Compound, Case, Theory, Remark, "Ē_seg per solute atom from the most stable bulk Mo site, negative if bound [eV]"
H at the 52.2° Σ75 (3 -4 0)/(2 -11 10) asymmetric GB in bcc Mo, "lowest arrangement found, 2.69 solute atoms per nm²", DFT-r2SCAN, not checked against measurements, -0.88